{"formula": "As_Ga near the interface of Al2O3-capped, cation-terminated In0.5Ga0.5As(001)", "case": "6.5 Å into the In0.5Ga0.5As from interface 1, the upper cation-terminated (001) face of In0.5Ga0.5As against Al2O3, at a site bonded to 4 As", "xc": "DFT-r2SCAN", "remark": "one site in one model; shallow levels aren't counted", "charge state with minimum formation energy at the In0.5Ga0.5As VBM [e]": 1, "stable charge state for the Fermi level at the In0.5Ga0.5As conduction band minimum [e]": 0.00}
{"formula": "V_P near the interface of pseudomorphic In0.5Ga0.5As on InP(001)", "case": "8.2 Å into the InP from interface 1, at a site bonded to 4 In", "xc": "HISS", "remark": "one site in one model; shallow levels aren't counted", "charge state with minimum formation energy at the In0.5Ga0.5As VBM [e]": 1, "stable charge state for the Fermi level at the In0.5Ga0.5As conduction band minimum [e]": -1}